Task: estimate the rev-vdW-DF2 result for an ordered monolayer of the carboxylic acid C19H38O2 (R-COOH → RCOO* + ½ H2, R = octadecyl) on clean Mo(110) (remark: not checked against measurements; a small difference, which magnifies errors; at one density or more, a carboxylate has bent over, and binds through its carbon too).
Answer: differential reaction energy per molecule from 4.09 to 4.77 molecules/nm² (negative = favorable) -3.6 eV

Task: estimate the r2SCAN+rVV10 on rev-vdW-DF2 geometries result for an ordered monolayer of the alcohol C18H38O (R-OH → RO* + H*, R = octadecyl, H* on a surface anion) on pristine GaN(10-10) (remark: not checked against measurements; a small difference, which magnifies errors).
Answer: differential reaction energy per molecule from 2.43 to 3.04 molecules/nm² (negative = favorable) -4.2 eV and differential reaction energy per molecule from 3.04 to 4.06 molecules/nm² (negative = favorable) -4.3 eV

Task: estimate the rev-vdW-DF2 result for an ordered monolayer of the phosphonic acid C6H7O3P (R-PO(OH)2 → RPO3* + H2, R = phenyl) on bare Ni(111) (remark: not checked against measurements; a small difference, which magnifies errors).
Answer: differential reaction energy per molecule from 3.21 to 3.85 molecules/nm² (negative = favorable) -1.7 eV and differential reaction energy per molecule from 3.85 to 4.81 molecules/nm² (negative = favorable) -0.9 eV

Q: What does r2SCAN+rVV10 on rev-vdW-DF2 geometries give for an ordered monolayer of the alkyne C14H26 (R-C≡CH → RCC* + ½ H2, R = dodecyl) on bare Ag(111) (remark: not checked against measurements; a small difference, which magnifies errors)?
A: The differential reaction energy per molecule from 3.97 to 4.63 molecules/nm² (negative = favorable) is -1.4 eV and the differential reaction energy per molecule from 4.63 to 5.56 molecules/nm² (negative = favorable) is -1.0 eV.

Q: What does optB88-vdW on rev-vdW-DF2 geometries give for an ordered monolayer of the sulfonic acid C6H6O3S (R-SO3H → RSO3* + ½ H2, R = phenyl) on bare Ru(0001) (remark: not checked against measurements; a small difference, which magnifies errors)?
A: The differential reaction energy per molecule from 3.17 to 3.97 molecules/nm² (negative = favorable) is -3.0 eV and the differential reaction energy per molecule from 3.97 to 4.54 molecules/nm² (negative = favorable) is -2.6 eV.

Task: estimate the rev-vdW-DF2 result for an ordered monolayer of the phosphonic acid C11H26NO3P (R-PO(OH)2 → RPO3H* + H*, R = 11-aminoundecyl, H* on a surface anion) on bare wurtzite ZnO(10-10) (remark: not checked against measurements; a small difference, which magnifies errors; at one density or more, a proton has passed between the heads, so the equation gives their average form).
Answer: differential reaction energy per molecule from 2.98 to 3.98 molecules/nm² (negative = favorable) -3.0 eV

Q: What does BEEF-vdW on rev-vdW-DF2 geometries give for an ordered monolayer of the carboxylic acid C13H26O2 (R-COOH → RCOO* + H*, R = dodecyl, H* on a surface anion) on bare rutile GeO2(110) (remark: not checked against measurements; sensitive to the slab's thickness; a small difference, which magnifies errors)?
A: The differential reaction energy per molecule from 2.80 to 3.74 molecules/nm² (negative = favorable) is -2.3 eV.

Task: estimate the optB88-vdW on rev-vdW-DF2 geometries result for an ordered monolayer of the carboxylic acid C12H22O2 (R-COOH → RCOO* + H*, R = undec-10-enyl, H* on a surface anion) on pristine (001) facet of monoclinic-phase HfO2 (remark: not checked against measurements; the surface may rebuild to a lower form; a small difference, which magnifies errors; at one density or more, includes a rearrangement of the surface).
Answer: differential reaction energy per molecule from 2.53 to 3.79 molecules/nm² (negative = favorable) -3.5 eV

Q: What does rev-vdW-DF2 give for an ordered monolayer of the amine C18H39N (R-NH2 → RNH2*, R = octadecyl) on clean Re(0001) (remark: not checked against measurements; a small difference, which magnifies errors)?
A: The differential reaction energy per molecule from 3.81 to 4.36 molecules/nm² (negative = favorable) is -1.2 eV and the differential reaction energy per molecule from 4.36 to 5.08 molecules/nm² (negative = favorable) is -1.5 eV.

Task: estimate the optB88-vdW on rev-vdW-DF2 geometries result for an ordered monolayer of the sulfonic acid C18H38O3S (R-SO3H → RSO3* + ½ H2, R = octadecyl) on clean Au(111) (remark: not checked against measurements; without the herringbone reconstruction; a small difference, which magnifies errors).
Answer: differential reaction energy per molecule from 3.43 to 3.92 molecules/nm² (negative = favorable) -2.3 eV and differential reaction energy per molecule from 3.92 to 4.58 molecules/nm² (negative = favorable) -3.0 eV

Task: estimate the rev-vdW-DF2 result for an ordered monolayer of the phosphonic acid C10H6F17O3P (R-PO(OH)2 → RPO3H* + H*, R = 1H,1H,2H,2H-perfluorodecyl, H* on a surface anion) on bare tetragonal SrTiO3(001), SrO-ended (remark: not checked against measurements; a small difference, which magnifies errors; at one density or more, protons moved, so the layer isn't quite the equation's product; at one density or more, includes a rearrangement of the surface).
Answer: differential reaction energy per molecule from 1.65 to 2.20 molecules/nm² (negative = favorable) -4.2 eV and differential reaction energy per molecule from 2.20 to 3.30 molecules/nm² (negative = favorable) -2.9 eV

Q: What does optB88-vdW on rev-vdW-DF2 geometries give for an ordered monolayer of the thiol C11H24OS (R-SH → RS* + H*, R = 11-hydroxyundecyl, H* on a surface anion) on bare rutile SnO2(110) (remark: not checked against measurements; sensitive to the slab's thickness; a small difference, which magnifies errors)?
A: The differential reaction energy per molecule from 2.33 to 3.11 molecules/nm² (negative = favorable) is -3.1 eV and the differential reaction energy per molecule from 3.11 to 4.66 molecules/nm² (negative = favorable) is -1.4 eV.

Task: estimate the optB88-vdW on rev-vdW-DF2 geometries result for an ordered monolayer of the carboxylic acid C13H10O2 (R-COOH → RCOO* + ½ H2, R = biphenyl-4-yl) on clean W(110) (remark: not checked against measurements; a small difference, which magnifies errors; at one density or more, a carboxylate has bent over, and binds through its carbon too).
Answer: differential reaction energy per molecule from 3.54 to 4.04 molecules/nm² (negative = favorable) -3.4 eV

Task: estimate the rev-vdW-DF2 result for an ordered monolayer of the amine C18H39N (R-NH2 → RNH2*, R = octadecyl) on bare α-Al2O3(1-102) slab (remark: not checked against measurements; a small difference, which magnifies errors).
Answer: differential reaction energy per molecule from 2.74 to 4.11 molecules/nm² (negative = favorable) -3.4 eV

Q: What does r2SCAN+rVV10 on rev-vdW-DF2 geometries give for an ordered monolayer of the alkyne C10H18 (R-C≡CH → RCC* + ½ H2, R = octyl) on bare NiAl(110) (remark: not checked against measurements; a small difference, which magnifies errors)?
A: The differential reaction energy per molecule from 3.46 to 4.33 molecules/nm² (negative = favorable) is -3.0 eV.

Task: estimate the r2SCAN+rVV10 on rev-vdW-DF2 geometries result for an ordered monolayer of the sulfonic acid C4H10O3S (R-SO3H → RSO3* + ½ H2, R = butyl) on clean Rh(111) (remark: not checked against measurements; a small difference, which magnifies errors).
Answer: differential reaction energy per molecule from 3.22 to 4.02 molecules/nm² (negative = favorable) -1.7 eV and differential reaction energy per molecule from 4.02 to 4.60 molecules/nm² (negative = favorable) -1.6 eV

Q: What does optB88-vdW on rev-vdW-DF2 geometries give for an ordered monolayer of the phosphonic acid C6H7O3P (R-PO(OH)2 → RPO3H* + ½ H2, R = phenyl) on bare Pd(111) (remark: not checked against measurements; r2SCAN+rVV10's magnetism here may be an artefact; a small difference, which magnifies errors; at one density or more, without spin, though the layer may be magnetic)?
A: The differential reaction energy per molecule from 3.81 to 4.36 molecules/nm² (negative = favorable) is -0.7 eV and the differential reaction energy per molecule from 4.36 to 5.09 molecules/nm² (negative = favorable) is -1.3 eV.

Task: estimate the optB88-vdW on rev-vdW-DF2 geometries result for an ordered monolayer of the carboxylic acid C11H5F17O2 (R-COOH → RCOO* + ½ H2, R = 1H,1H,2H,2H-perfluorodecyl) on bare RuAl(110) (remark: not checked against measurements; r2SCAN+rVV10's magnetism here may be an artefact; a small difference, which magnifies errors).
Answer: differential reaction energy per molecule from 2.28 to 2.66 molecules/nm² (negative = favorable) -3.0 eV and differential reaction energy per molecule from 2.66 to 3.19 molecules/nm² (negative = favorable) -2.1 eV

Q: What does BEEF-vdW on rev-vdW-DF2 geometries give for an ordered monolayer of the phosphonic acid C11H25O4P (R-PO(OH)2 → RPO3H* + ½ H2, R = 11-hydroxyundecyl) on clean Ir(111) (remark: not checked against measurements; a thicker slab probably binds a little more strongly; a small difference, which magnifies errors)?
A: The differential reaction energy per molecule from 3.93 to 4.49 molecules/nm² (negative = favorable) is -1.1 eV and the differential reaction energy per molecule from 4.49 to 5.24 molecules/nm² (negative = favorable) is 0.9 eV.

Task: estimate the optB88-vdW on rev-vdW-DF2 geometries result for an ordered monolayer of the alcohol C8H18O (R-OH → RO* + H*, R = octyl, H* on a surface anion) on pristine AlN(10-10) (remark: not checked against measurements; a small difference, which magnifies errors).
Answer: differential reaction energy per molecule from 2.59 to 3.24 molecules/nm² (negative = favorable) -4.2 eV and differential reaction energy per molecule from 3.24 to 4.32 molecules/nm² (negative = favorable) -4.1 eV

Task: estimate the r2SCAN+rVV10 on rev-vdW-DF2 geometries result for an ordered monolayer of the amine C18H39N (R-NH2 → RNH2*, R = octadecyl) on bare CoSi2(111), ending in a Si-Co-Si trilayer (remark: not checked against measurements; a small difference, which magnifies errors; at one density or more, not every molecule is bonded to the surface).
Answer: differential reaction energy per molecule from 3.28 to 4.10 molecules/nm² (negative = favorable) -1.7 eV and differential reaction energy per molecule from 4.10 to 5.47 molecules/nm² (negative = favorable) 2.2 eV

Q: What does BEEF-vdW on rev-vdW-DF2 geometries give for an ordered monolayer of the thiol C7H8S (R-SH → RS* + H*, R = benzyl, H* on a surface anion) on bare rutile TiO2(110) (remark: not checked against measurements; sensitive to the slab's thickness; a small difference, which magnifies errors; at one density or more, not every molecule is bonded to the surface; at one density or more, protons moved, so the layer isn't quite the equation's product)?
A: The differential reaction energy per molecule from 3.49 to 5.23 molecules/nm² (negative = favorable) is 0.1 eV.

Q: What does rev-vdW-DF2 give for an ordered monolayer of the thiol C6HF5S (R-SH → RS* + ½ H2, R = pentafluorophenyl) on pristine TiN(100) (remark: not checked against measurements; a small difference, which magnifies errors)?
A: The differential reaction energy per molecule from 2.80 to 3.20 molecules/nm² (negative = favorable) is -1.1 eV and the differential reaction energy per molecule from 3.20 to 3.74 molecules/nm² (negative = favorable) is -1.5 eV.

Q: What does optB88-vdW on rev-vdW-DF2 geometries give for an ordered monolayer of the sulfonic acid C12H26O3S (R-SO3H → RSO3* + ½ H2, R = dodecyl) on clean Pt(111) (remark: not checked against measurements; a small difference, which magnifies errors; at one density or more, includes a rearrangement of the surface)?
A: The differential reaction energy per molecule from 3.75 to 4.28 molecules/nm² (negative = favorable) is -1.7 eV and the differential reaction energy per molecule from 4.28 to 5.00 molecules/nm² (negative = favorable) is -1.8 eV.

Q: What does optB88-vdW on rev-vdW-DF2 geometries give for an ordered monolayer of the silanetriol C12H12O3Si (O-H* + R-Si(OH)3 → O-Si(OH)2R* + H2O, R = biphenyl-4-yl) on 4H-polytype SiC(0001) with every topmost Si atom bearing one OH (remark: not checked against measurements; on the hexagonally stacked one of this polytype's two terraces; the silanes aren't cross-linked; a small difference, which magnifies errors)?
A: The differential reaction energy per molecule from 3.49 to 4.07 molecules/nm² (negative = favorable) is 0.1 eV.

Task: estimate the rev-vdW-DF2 result for an ordered monolayer of the amine C6H7N (R-NH2 → RNH2*, R = phenyl) on bare β-Ga2O3(010) (remark: not checked against measurements; the uncoated surface has a lower, rebuilt form; a small difference, which magnifies errors).
Answer: differential reaction energy per molecule from 1.46 to 2.91 molecules/nm² (negative = favorable) -1.6 eV and differential reaction energy per molecule from 2.91 to 4.37 molecules/nm² (negative = favorable) -1.5 eV

Q: What does rev-vdW-DF2 give for an ordered monolayer of the phosphonic acid C4H11O3P (R-PO(OH)2 → RPO3* + H2, R = butyl) on clean Al(111) (remark: not checked against measurements; a thicker slab binds a little more weakly; a small difference, which magnifies errors)?
A: The differential reaction energy per molecule from 3.63 to 4.15 molecules/nm² (negative = favorable) is -3.5 eV.

Q: What does optB88-vdW on rev-vdW-DF2 geometries give for an ordered monolayer of the amine C12H27N (R-NH2 → RNH2*, R = dodecyl) on clean θ-TaN(0001) (Ta-terminated) (remark: not checked against measurements; the uncoated surface has a lower, rebuilt form; a small difference, which magnifies errors)?
A: The differential reaction energy per molecule from 3.84 to 4.48 molecules/nm² (negative = favorable) is -2.2 eV and the differential reaction energy per molecule from 4.48 to 5.38 molecules/nm² (negative = favorable) is -1.8 eV.

Q: What does r2SCAN+rVV10 on rev-vdW-DF2 geometries give for an ordered monolayer of the alkene C8H8 (C-H* + R-CH=CH2 → C-CH2CH2R*, R = phenyl) on diamond(111), with one H on each top C atom (remark: not checked against measurements; a small difference, which magnifies errors)?
A: The differential reaction energy per molecule from 3.65 to 4.56 molecules/nm² (negative = favorable) is -1.4 eV and the differential reaction energy per molecule from 4.56 to 5.21 molecules/nm² (negative = favorable) is 2.5 eV.

Task: estimate the optB88-vdW on rev-vdW-DF2 geometries result for an ordered monolayer of the thiol C4H10S (R-SH → RS* + ½ H2, R = butyl) on bare β-Mo2N(001) (remark: not checked against measurements; r2SCAN+rVV10's magnetism here may be an artefact; the uncoated surface has a lower, rebuilt form; a small difference, which magnifies errors).
Answer: differential reaction energy per molecule from 3.69 to 5.54 molecules/nm² (negative = favorable) -2.1 eV

Task: estimate the r2SCAN+rVV10 on rev-vdW-DF2 geometries result for an ordered monolayer of the alkene C20H40 (Ge-H* + R-CH=CH2 → Ge-CH2CH2R*, R = octadecyl) on H-terminated Ge(111) (one H per surface Ge atom) (remark: not checked against measurements; a small difference, which magnifies errors).
Answer: differential reaction energy per molecule from 3.61 to 4.81 molecules/nm² (negative = favorable) -3.1 eV

Q: What does r2SCAN+rVV10 on rev-vdW-DF2 geometries give for an ordered monolayer of the phosphonic acid C12H27O3P (R-PO(OH)2 → RPO3* + H2, R = dodecyl) on clean Cu(111) (remark: not checked against measurements; a small difference, which magnifies errors; at one density or more, the molecules pull a cation off the surface, and may etch it)?
A: The differential reaction energy per molecule from 4.55 to 5.21 molecules/nm² (negative = favorable) is -0.7 eV.